Relaxed structures from a DFT study of these cases:
- an O vacancy with added NH near the interface of monoclinic HfO2(001) on amorphous SiO2
- an O vacancy near the interface of monoclinic HfO2(001) on amorphous SiO2

They can include metastable forms and reference structures, such as a clean host or a free molecule. Learned potentials proposed many of the starting structures, and made any amorphous part.

A periodic cell (HHf50NO177Si39, charge +2), relaxed in r2SCAN:
268
Lattice="11.4649 0 0 0.1224 11.5557 0 0 0 26.6217" pbc="T T T"
O 10.505 1.803 0.11
O 0.553 4.046 0.057
O 2.903 8.606 0.111
O 7.951 8.804 0.116
O 3.459 11.283 0.103
O 1.191 6.705 0.209
O 6.156 4.121 0.304
O 2.805 2.255 0.533
O 9.664 5.266 0.537
O 0.611 9.279 0.527
O 7.468 0.204 0.649
Hf 5.693 11.363 0.67
O 5.473 6.952 0.797
Hf 3.556 6.735 0.955
Hf 10.014 8.983 0.97
Hf 0.798 2.198 1.216
Hf 7.771 4.46 1.227
Hf 9.144 0.752 1.401
Hf 4.735 3.153 1.381
Hf 0.151 5.551 1.575
Hf 2.422 10.062 1.558
Hf 6.84 7.962 1.674
O 1.204 0.275 1.796
O 8.313 2.653 1.81
O 3.608 4.849 1.765
O 5.848 9.686 1.893
O 10.654 7.324 2.015
O 5.489 1.419 2.381
O 10.152 10.659 2.421
O 7.771 6.131 2.465
O 0.932 3.739 2.55
O 3.304 8.318 2.594
O 10.832 1.719 2.748
O 8.631 8.642 2.73
O 6.311 3.998 2.821
O 1.689 6.245 2.835
O 3.867 10.935 2.798
O 10.353 5.084 3.246
O 8.171 0.531 3.308
O 3.564 2.815 3.272
O 1.269 9.698 3.311
O 5.928 7.556 3.527
Hf 7.152 2.258 3.667
Hf 2.628 4.577 3.695
Hf 9.512 6.934 3.696
Hf 4.847 9.307 3.748
Hf 0.347 11.517 3.653
Hf 3.984 1.009 4.036
Hf 10.877 3.314 4.145
Hf 1.788 7.889 4.14
Hf 8.688 10.269 4.096
Hf 6.337 5.653 4.152
O 1.95 0.743 4.437
O 8.866 3.021 4.502
O 4.335 5.377 4.469
O 6.669 10.021 4.451
O 11.241 7.522 4.588
O 5.878 1.268 5.052
O 1.319 3.579 5.12
O 8.234 5.889 5.119
O 10.573 10.496 5.078
O 3.665 8.194 5.188
O 11.156 1.426 5.347
O 6.598 3.735 5.381
O 2.069 6.021 5.431
O 8.954 8.345 5.383
O 4.37 10.661 5.369
O 3.611 1.951 5.974
O 10.507 4.347 5.984
O 1.391 8.883 6.001
O 8.304 11.244 5.958
O 5.981 6.517 6.086
Hf 1.601 1.663 6.295
Hf 8.485 4.031 6.32
Hf 10.863 8.584 6.342
Hf 6.296 10.938 6.273
Hf 3.956 6.312 6.351
Hf 9.934 0.383 6.711
Hf 5.341 2.704 6.707
Hf 0.772 5.015 6.771
Hf 7.724 7.306 6.768
Hf 3.129 9.602 6.769
O 8.983 2.213 7.123
O 4.325 4.461 7.123
O 6.696 9.07 7.082
O 2.101 11.342 7.073
O 11.335 6.818 7.271
O 6.237 1.007 7.675
O 1.656 3.314 7.728
O 10.912 10.231 7.69
O 8.586 5.633 7.774
O 4.029 7.889 7.805
O 4.789 10.495 7.926
O 0.117 1.24 7.967
O 7.019 3.611 7.978
O 2.449 5.888 8.041
O 9.365 8.161 8.038
O 8.879 0.098 8.536
O 4.375 2.414 8.62
O 11.216 4.713 8.699
O 6.682 7.032 8.738
O 2.097 9.235 8.703
Hf 7.927 1.866 8.873
Hf 3.307 4.1 8.943
Hf 5.696 8.798 8.894
Hf 1.113 11.027 8.947
Hf 10.263 6.502 9.079
Hf 4.732 0.54 9.28
Hf 9.401 9.822 9.305
Hf 0.156 2.82 9.364
Hf 7.093 5.175 9.398
Hf 2.483 7.369 9.409
O 2.737 0.325 9.586
O 7.415 9.647 9.623
O 5.055 4.881 9.841
O 9.612 2.466 9.87
O 0.522 7.249 10.004
O 6.614 0.836 10.28
O 2.054 3.002 10.311
O 11.207 10.073 10.265
O 8.948 5.389 10.369
O 0.432 0.979 10.53
O 7.303 3.289 10.533
O 4.31 7.696 10.511
O 5.186 10.206 10.47
O 2.734 5.474 10.607
O 9.563 7.985 10.786
O 8.992 10.981 11.124
O 4.339 1.402 11.198
O 11.245 3.731 11.305
Hf 2.314 0.95 11.502
O 6.676 6.001 11.544
O 1.784 10.347 11.455
Hf 7.116 10.6 11.477
Hf 9.198 3.674 11.581
Hf 4.674 5.767 11.65
Hf 6.127 2.21 11.807
Hf 11.47 8.479 11.786
Hf 10.628 0.059 11.883
Hf 1.597 4.339 11.97
O 6.875 8.671 12.083
Hf 4.593 9.104 12.081
N 2.987 10.524 12.246
Hf 8.264 7.1 12.281
O 1.871 7.753 12.359
O 4.89 3.802 12.505
O 10.759 9.954 12.844
O 7.23 0.73 12.88
O 9.652 1.699 12.857
O 2.511 2.708 12.889
O 7.621 3.135 13.049
O 9.345 5.141 12.977
O 3.042 5.462 13.121
O 5.529 10.598 13.14
O 0.754 0.674 13.199
O 10.5 7.29 13.181
O 4.315 7.47 13.223
H 2.647 10.403 13.213
O 0.542 5.202 13.375
Si 2.732 7.017 13.521
Si 3.945 2.992 13.6
O 4.812 1.585 13.715
Si 8.247 1.769 13.687
Si 10.591 5.78 13.834
O 8.02 7.164 14.235
O 1.471 9.952 14.344
Si 5.075 0.063 14.351
Si 0.768 11.431 14.601
O 3.826 3.595 15.041
O 2.206 7.484 14.985
O 3.892 11.023 15.051
O 10.739 11.204 15.195
O 8.159 1.738 15.302
O 10.476 5.426 15.411
O 6.163 0.219 15.495
O 8.895 9.265 15.519
Si 1.522 8.851 15.554
Si 8.209 7.789 15.709
O 1.556 0.512 15.791
O 11.438 8.737 15.963
Si 10.277 9.886 16.059
Si 6.875 1.427 16.306
Si 2.909 11.143 16.345
O 5.93 2.752 16.41
O 6.766 7.893 16.396
Si 4.551 3.625 16.491
O 2.407 9.625 16.688
O 4.758 5.195 16.766
O 9.077 6.958 16.816
Si 10.294 5.905 16.965
O 3.476 2.989 17.499
O 0.189 6.622 17.464
O 3.5 0.339 17.562
O 4.585 7.763 17.638
O 10.129 10.339 17.575
O 7.19 0.85 17.774
Si 6.101 8.352 17.787
Si 4.201 6.205 17.919
O 6.368 9.936 17.861
O 10.028 4.752 18.113
O 2.62 6.062 18.079
Si 3.088 1.698 18.383
O 1.515 1.625 18.686
Si 1.197 6.445 18.716
Si 7.008 11.118 18.766
O 4.961 5.706 19.249
O 6.667 7.711 19.177
Si 10.014 10.623 19.152
O 10.708 0.412 19.477
O 8.424 10.747 19.47
Si 10.708 4.433 19.599
O 1.308 7.806 19.558
O 3.987 1.783 19.7
O 0.633 5.264 19.656
Si 0.377 1.494 19.843
O 11.05 2.89 19.872
O 5.867 11.369 19.872
O 10.711 9.419 19.982
Si 6.142 6.452 20.056
O 7.369 5.453 20.306
Si 0.718 8.961 20.5
O 1.784 10.194 20.459
Si 4.794 0.813 20.707
O 9.785 4.875 20.852
O 1.148 1.066 21.225
O 5.856 1.705 21.515
Si 8.335 5.006 21.524
O 5.477 6.829 21.494
O 3.637 0.053 21.581
Si 2.156 11.294 21.608
O 5.24 4.186 21.977
O 0.597 8.473 22.045
O 7.771 3.584 22.125
Si 6.271 2.996 22.369
Si 5.05 5.688 22.565
O 8.318 6.166 22.683
O 1.68 10.64 23.038
O 3.56 5.805 23.117
Si 0.76 9.322 23.413
O 6.086 2.467 23.903
O 6.021 5.799 23.858
Si 7.416 6.566 23.987
O 10.774 9.751 23.967
O 10.154 0.655 24.333
O 7.141 8.13 24.257
O 11.248 2.95 24.419
O 1.731 4.638 24.368
O 8.286 10.392 24.516
O 3.554 1.394 24.595
Si 3.24 5.138 24.564
O 1.37 8.4 24.6
O 10.734 5.47 24.764
Si 9.82 10.726 24.807
Si 4.834 2.398 24.9
O 4.156 3.853 24.956
Si 0.351 4.321 25.063
Si 11.107 1.576 25.206
O 8.161 5.983 25.315
Si 7.287 9.374 25.293
O 1.144 1.048 25.695
O 3.47 6.184 25.722
O 5.95 10.152 25.724
Si 9.703 6.177 25.779
Si 2.783 1.058 25.982
O 10.156 7.688 26.018
Si 1.405 8.19 26.194
O 5.24 1.784 26.374
O 9.988 10.733 26.433

A periodic cell (HHf50NO177Si39, charge -1, net moment 1 μB), relaxed in r2SCAN:
268
Lattice="11.4649 0 0 0.1224 11.5557 0 0 0 26.6217" pbc="T T T"
O 10.489 1.843 0.115
O 0.525 4.09 0.058
O 2.869 8.654 0.095
O 7.929 8.84 0.12
O 3.447 11.33 0.094
O 1.16 6.741 0.195
O 6.159 4.176 0.307
O 2.771 2.305 0.514
O 9.629 5.31 0.522
O 0.577 9.317 0.518
O 7.449 0.258 0.63
Hf 5.673 11.414 0.707
O 5.44 7.027 0.774
Hf 3.529 6.791 0.968
Hf 9.986 9.024 0.993
Hf 0.775 2.238 1.237
Hf 7.76 4.497 1.259
Hf 9.118 0.792 1.422
Hf 4.729 3.204 1.397
Hf 0.123 5.593 1.59
Hf 2.399 10.106 1.564
O 3.603 4.901 1.742
Hf 6.814 7.996 1.698
O 1.185 0.321 1.781
O 8.309 2.691 1.818
O 5.853 9.741 1.899
O 10.621 7.361 2.006
O 5.468 1.449 2.365
O 10.125 10.693 2.41
O 0.905 3.782 2.544
O 7.739 6.173 2.471
O 3.285 8.364 2.572
O 8.608 8.677 2.74
O 10.809 1.749 2.751
O 6.291 4.024 2.829
O 1.677 6.286 2.808
O 3.853 10.974 2.784
O 3.545 2.865 3.235
O 10.317 5.122 3.229
O 8.137 0.563 3.299
O 1.239 9.745 3.28
O 5.889 7.596 3.513
Hf 0.202 0.01 3.679
Hf 7.139 2.302 3.707
Hf 2.613 4.63 3.704
Hf 9.489 6.981 3.735
Hf 4.831 9.363 3.768
Hf 3.965 1.063 4.043
Hf 1.764 7.941 4.146
Hf 8.661 10.309 4.13
Hf 10.853 3.36 4.168
Hf 6.319 5.696 4.191
O 1.928 0.794 4.407
O 8.85 3.035 4.517
O 4.317 5.414 4.459
O 6.648 10.045 4.471
O 11.22 7.566 4.576
O 5.864 1.324 5.046
O 1.304 3.648 5.089
O 8.221 5.941 5.124
O 10.545 10.562 5.071
O 3.64 8.263 5.162
O 11.141 1.477 5.36
O 6.6 3.791 5.388
O 2.057 6.09 5.402
O 8.948 8.402 5.395
O 4.368 10.737 5.362
O 3.586 2.041 5.901
O 1.355 8.98 5.931
O 10.487 4.394 5.952
O 8.273 11.303 5.956
O 5.954 6.592 6.066
Hf 1.585 1.735 6.306
Hf 6.27 10.966 6.328
Hf 8.473 4.05 6.37
Hf 3.921 6.363 6.381
Hf 10.843 8.634 6.378
Hf 5.312 2.748 6.727
Hf 9.892 0.426 6.765
Hf 0.767 5.065 6.788
Hf 7.693 7.36 6.822
Hf 3.095 9.664 6.769
O 4.344 4.524 7.097
O 6.704 9.136 7.111
O 2.125 11.452 7.056
O 8.961 2.24 7.164
O 11.322 6.871 7.246
O 6.204 1.041 7.689
O 1.628 3.35 7.681
O 10.873 10.279 7.691
O 8.568 5.649 7.774
O 4 7.958 7.762
O 0.086 1.28 7.977
O 7.004 3.618 7.995
O 2.439 5.902 8.021
O 4.767 10.527 7.96
O 9.351 8.203 8.068
O 4.264 2.432 8.515
O 2.001 9.31 8.522
O 8.823 0.096 8.582
O 11.118 4.702 8.588
O 6.69 7.069 8.697
Hf 1.095 11.128 8.937
Hf 7.862 1.881 8.965
Hf 3.325 4.211 8.97
Hf 5.668 8.838 8.984
Hf 10.234 6.519 9.092
Hf 4.688 0.608 9.329
Hf 0.102 2.897 9.366
Hf 7.112 5.207 9.437
Hf 2.513 7.541 9.444
Hf 9.403 9.846 9.434
O 2.687 0.329 9.668
O 7.39 9.587 9.749
O 5.106 4.924 9.773
O 9.588 2.454 9.881
O 0.543 7.013 9.951
O 1.944 3.256 10.247
O 6.551 0.859 10.337
O 11.307 10.12 10.272
O 8.975 5.41 10.421
O 4.459 7.739 10.351
O 0.426 1.026 10.603
O 7.296 3.323 10.568
O 2.876 5.611 10.63
O 5.092 10.246 10.582
O 9.725 7.948 10.753
O 4.246 1.746 11.018
O 2.142 8.719 11.074
O 11.167 3.909 11.219
O 9.039 10.896 11.247
Hf 2.301 1.337 11.549
O 6.746 6.133 11.463
Hf 9.139 3.599 11.618
Hf 4.753 5.978 11.573
Hf 0.187 8.234 11.745
Hf 7.053 10.455 11.658
Hf 6.001 2.185 11.936
Hf 1.41 4.696 11.939
Hf 3.818 9.413 12.018
Hf 10.846 11.492 11.969
Hf 8.45 7.02 12.341
N 2.792 11.113 12.334
O 7.53 8.732 12.366
O 5.01 4 12.496
O 1.489 6.763 12.557
O 9.615 1.661 12.816
O 2.494 3.083 12.769
O 11.242 9.809 12.821
O 7.239 0.578 12.916
O 4.156 7.502 12.936
O 7.571 3.029 13.09
O 9.291 4.936 13.113
O 10.515 7.03 13.144
O 5.42 10.384 13.169
H 2.269 11.011 13.192
O 0.634 0.942 13.3
O 3.229 5.376 13.392
O 4.906 1.505 13.509
Si 3.74 3.815 13.511
O 0.41 4.698 13.64
Si 2.697 7.044 13.646
Si 8.22 1.652 13.663
O 2.328 8.826 13.795
Si 10.563 5.554 13.936
Si 4.988 0.054 14.209
O 8.136 6.967 14.345
Si 0.157 0.904 14.86
O 3.717 11.267 14.941
O 3.882 3.382 15.011
O 10.559 11.293 14.986
O 8.134 1.601 15.286
O 2.26 7.021 15.267
Si 1.77 8.601 15.332
O 6.023 0.134 15.464
O 10.42 5.421 15.55
O 0.186 8.852 15.505
O 9.03 9.184 15.496
Si 8.279 7.745 15.726
Si 10.439 9.894 15.826
O 1.307 0.386 15.9
Si 6.819 1.3 16.23
Si 2.791 11.134 16.222
O 5.97 2.679 16.442
Si 4.578 3.505 16.445
O 6.809 7.937 16.359
O 2.491 9.55 16.431
O 4.74 5.091 16.71
O 9.063 6.994 16.968
Si 10.27 5.931 17.068
O 10.48 10.266 17.402
O 3.352 0.217 17.537
O 3.494 2.895 17.465
O 0.158 6.683 17.571
O 4.584 7.653 17.567
O 7.175 0.746 17.711
Si 6.075 8.3 17.73
Si 4.195 6.1 17.857
O 6.231 9.889 17.893
O 2.622 5.953 18.104
O 10.022 4.757 18.206
Si 3.089 1.607 18.331
O 1.528 1.683 18.707
Si 7.05 11.026 18.698
Si 1.224 6.396 18.752
Si 10.15 10.537 18.949
O 6.65 7.657 19.123
O 4.987 5.617 19.186
O 8.537 10.575 19.195
O 10.744 0.363 19.396
O 4.06 1.639 19.606
O 1.43 7.72 19.642
Si 10.713 4.403 19.661
O 0.649 5.215 19.699
Si 0.38 1.462 19.824
O 11.021 2.843 19.929
O 10.815 9.361 19.854
Si 6.131 6.404 20
O 6.064 11.331 19.951
O 7.378 5.439 20.302
O 1.857 10.147 20.445
Si 0.782 8.924 20.477
Si 4.876 0.753 20.672
O 9.796 4.856 20.922
O 1.165 1.009 21.197
O 5.437 6.809 21.423
O 5.848 1.731 21.499
Si 8.326 5.024 21.543
O 3.697 0.015 21.552
Si 2.211 11.263 21.581
O 5.205 4.195 21.974
O 0.571 8.504 22.035
O 7.742 3.616 22.159
Si 6.241 3.013 22.371
Si 5.02 5.708 22.537
O 8.295 6.22 22.664
O 1.728 10.629 23.018
O 3.537 5.844 23.103
Si 0.754 9.352 23.402
O 6.002 5.849 23.817
O 6.052 2.481 23.899
O 10.778 9.828 23.939
Si 7.393 6.622 23.972
O 10.118 0.708 24.34
O 7.103 8.18 24.255
O 11.235 2.989 24.424
O 1.71 4.683 24.367
O 8.278 10.411 24.505
O 3.524 1.445 24.593
Si 3.218 5.192 24.565
O 1.334 8.423 24.592
O 10.711 5.51 24.757
Si 9.806 10.767 24.809
Si 4.804 2.442 24.907
O 4.146 3.907 24.93
Si 0.331 4.365 25.072
Si 11.086 1.615 25.216
O 8.145 6.032 25.283
Si 7.265 9.42 25.308
O 1.121 1.062 25.666
O 3.448 6.242 25.712
O 5.936 10.21 25.726
Si 9.68 6.226 25.773
Si 2.753 1.099 25.984
O 10.13 7.738 26
Si 1.371 8.228 26.195
O 5.216 1.844 26.376
O 9.973 10.765 26.426

A periodic cell (HHf50NO177Si39, charge -2), relaxed in r2SCAN:
268
Lattice="11.4649 0 0 0.1224 11.5557 0 0 0 26.6217" pbc="T T T"
O 10.49 1.882 0.115
O 0.553 4.11 0.064
O 2.882 8.665 0.124
O 7.944 8.859 0.112
O 3.451 11.334 0.091
O 1.149 6.766 0.185
O 6.173 4.183 0.285
O 2.778 2.31 0.534
O 9.677 5.335 0.542
O 0.595 9.35 0.546
O 7.463 0.278 0.62
Hf 5.687 11.438 0.702
O 5.437 7.022 0.827
Hf 3.519 6.805 1.03
Hf 10 9.056 1.002
Hf 0.779 2.262 1.249
Hf 7.77 4.53 1.239
Hf 9.13 0.823 1.423
Hf 4.755 3.228 1.399
Hf 0.151 5.617 1.605
Hf 2.42 10.136 1.585
O 3.604 4.895 1.736
Hf 6.828 8.02 1.695
O 1.189 0.34 1.775
O 8.327 2.728 1.791
O 5.86 9.762 1.876
O 10.644 7.391 1.994
O 5.493 1.473 2.341
O 10.152 10.726 2.411
O 7.769 6.204 2.457
O 0.944 3.805 2.559
O 3.315 8.402 2.587
O 10.82 1.786 2.743
O 8.628 8.713 2.717
O 6.317 4.064 2.807
O 1.734 6.327 2.779
O 3.884 11.021 2.771
O 10.369 5.166 3.245
O 8.165 0.609 3.284
O 3.642 2.93 3.295
O 1.298 9.8 3.336
O 5.946 7.654 3.527
Hf 0.241 0.063 3.698
Hf 7.169 2.348 3.698
Hf 2.644 4.66 3.722
Hf 9.51 7.019 3.726
Hf 4.861 9.406 3.764
Hf 3.996 1.096 4.054
Hf 8.696 10.346 4.12
Hf 10.892 3.387 4.185
Hf 6.345 5.736 4.187
Hf 1.789 7.96 4.162
O 1.958 0.93 4.345
O 4.342 5.506 4.412
O 6.675 10.11 4.434
O 8.876 3.095 4.491
O 11.239 7.621 4.545
O 5.9 1.381 5.021
O 1.348 3.669 5.114
O 8.256 5.985 5.115
O 10.586 10.59 5.066
O 3.675 8.319 5.16
O 11.162 1.521 5.331
O 4.391 10.79 5.339
O 6.626 3.849 5.37
O 2.079 6.109 5.378
O 8.969 8.449 5.357
O 8.307 11.351 5.918
O 3.636 1.986 5.995
O 10.523 4.413 5.961
O 1.396 8.863 5.998
O 5.98 6.625 6.058
Hf 1.621 1.755 6.332
Hf 6.304 11.028 6.299
Hf 8.508 4.096 6.363
Hf 3.936 6.434 6.37
Hf 10.862 8.667 6.372
Hf 9.928 0.47 6.746
Hf 5.349 2.835 6.734
Hf 3.104 9.73 6.749
Hf 0.803 5.079 6.816
Hf 7.723 7.411 6.8
O 1.894 11.351 6.781
O 4.312 4.573 7.026
O 8.966 2.276 7.118
O 6.759 9.197 7.074
O 11.31 6.872 7.21
O 6.214 1.097 7.636
O 1.7 3.381 7.708
O 10.891 10.314 7.681
O 8.603 5.704 7.768
O 4.033 7.999 7.761
O 0.083 1.355 7.939
O 4.818 10.553 7.902
O 7.048 3.696 7.968
O 2.45 5.997 8.003
O 9.38 8.245 8.018
O 8.822 0.131 8.521
O 4.504 2.654 8.636
O 11.177 4.724 8.619
O 2.115 9.436 8.569
O 6.723 7.144 8.654
Hf 7.888 1.929 8.944
Hf 5.697 8.905 8.941
Hf 1.137 11.234 8.902
O 2.719 0.644 8.972
Hf 3.352 4.314 8.973
Hf 10.275 6.542 9.056
Hf 4.654 0.688 9.224
Hf 0.233 2.886 9.438
Hf 7.13 5.289 9.415
Hf 9.435 9.894 9.381
Hf 2.537 7.631 9.45
O 5.115 5.149 9.716
O 7.422 9.581 9.751
O 9.613 2.472 9.89
O 0.578 7.133 9.896
O 11.322 10.157 10.228
O 6.596 0.967 10.264
O 2.015 3.449 10.263
O 8.994 5.444 10.423
O 4.477 7.902 10.362
O 7.283 3.425 10.54
O 0.521 1.058 10.556
O 2.885 5.776 10.609
O 5.146 10.375 10.554
O 9.769 7.951 10.67
O 4.231 1.54 11.03
O 9.046 11.033 11.133
O 2.122 8.831 11.15
H 2.699 11.13 11.239
O 11.196 3.909 11.253
O 6.758 6.309 11.425
Hf 4.756 6.125 11.537
Hf 9.156 3.656 11.573
Hf 7.121 10.456 11.639
Hf 0.148 8.305 11.696
Hf 10.739 0.045 11.828
Hf 5.989 2.27 11.828
Hf 1.477 4.7 11.92
Hf 3.82 9.636 11.924
O 5.059 4.152 12.254
Hf 8.49 7.054 12.321
Hf 2.805 1.138 12.407
O 7.942 8.876 12.378
O 1.45 6.86 12.558
O 11.108 9.891 12.746
O 7.071 0.642 12.826
O 9.632 1.558 12.854
O 2.472 3.181 12.883
O 7.608 3.017 13.031
O 3.938 7.75 12.968
O 9.33 4.94 13.102
O 10.501 7.073 13.149
O 3.339 5.407 13.213
O 5.737 9.852 13.223
O 0.882 0.515 13.268
O 4.571 2.109 13.418
N 3.675 11.158 13.364
Si 3.968 3.682 13.452
Si 8.178 1.599 13.581
O 0.469 4.787 13.644
Si 2.707 6.873 13.563
Si 10.587 5.58 13.917
O 8.034 6.927 14.31
O 1.626 9.482 14.293
Si 4.952 10.714 14.367
Si 0.998 11.013 14.495
O 4.12 4.003 15.025
O 2.248 7.123 15.101
O 5.751 0.196 15.205
O 8.053 1.412 15.189
O 10.98 10.895 15.196
O 10.392 5.399 15.529
O 8.853 9.161 15.518
Si 1.457 8.459 15.563
O 4.235 9.927 15.632
Si 8.154 7.678 15.7
O 2.009 11.554 15.679
O 11.325 8.346 15.764
Si 10.327 9.626 15.97
Si 6.687 1.163 16.065
O 5.947 2.573 16.367
Si 4.557 3.398 16.431
O 6.689 7.829 16.358
Si 2.992 10.521 16.484
O 8.968 6.935 16.936
O 2.104 9.193 16.867
O 3.369 2.45 17.013
Si 10.184 5.882 17.045
O 4.753 4.729 17.319
O 7.059 0.523 17.51
O 10.277 10.021 17.525
O 0.071 6.58 17.623
O 4.512 7.443 17.61
Si 5.969 8.162 17.74
O 3.469 11.403 17.755
O 6.084 9.749 17.945
Si 4.097 5.953 18.122
Si 2.979 1.385 18.156
O 9.908 4.701 18.175
O 2.502 5.847 18.173
O 1.406 1.486 18.523
Si 6.91 10.947 18.64
Si 1.109 6.31 18.819
Si 9.98 10.428 19.037
O 6.596 7.567 19.135
O 8.367 10.532 19.256
O 10.608 0.265 19.36
O 3.909 1.72 19.441
Si 10.6 4.311 19.615
O 4.718 5.772 19.6
Si 0.28 1.361 19.686
O 0.529 5.121 19.744
O 1.283 7.639 19.702
O 10.934 2.747 19.773
O 5.93 11.425 19.835
O 10.655 9.301 20.003
Si 6.069 6.443 20.16
O 7.283 5.404 20.352
O 1.735 10.089 20.412
Si 4.724 0.841 20.527
Si 0.665 8.865 20.527
O 9.697 4.724 20.897
O 1.065 0.979 21.077
O 3.581 0.052 21.405
O 5.649 1.836 21.385
Si 2.113 11.25 21.493
Si 8.255 4.946 21.559
O 5.585 6.928 21.643
O 7.671 3.531 22.143
O 5.184 4.29 22.052
O 0.546 8.466 22.096
Si 6.14 3.017 22.343
Si 5.05 5.785 22.669
O 8.275 6.117 22.709
O 1.685 10.654 22.962
O 3.552 5.946 23.179
Si 0.744 9.374 23.419
O 5.976 2.414 23.841
O 10.771 9.857 23.946
O 6.009 5.843 23.969
Si 7.416 6.604 24.024
O 7.16 8.179 24.25
O 10.116 0.74 24.341
O 11.252 3.012 24.427
O 1.716 4.712 24.361
O 8.28 10.44 24.502
O 3.481 1.456 24.599
Si 3.217 5.221 24.606
O 1.359 8.491 24.619
O 10.726 5.532 24.765
Si 9.804 10.8 24.815
Si 4.769 2.439 24.897
O 4.141 3.917 24.914
Si 0.345 4.387 25.081
Si 11.089 1.641 25.224
O 8.177 6.046 25.341
Si 7.28 9.432 25.303
O 1.112 1.071 25.68
O 5.945 10.216 25.714
O 3.445 6.234 25.777
Si 9.721 6.257 25.801
Si 2.742 1.106 26.004
O 10.153 7.776 25.996
Si 1.383 8.261 26.219
O 5.209 1.855 26.357
O 9.984 10.796 26.427
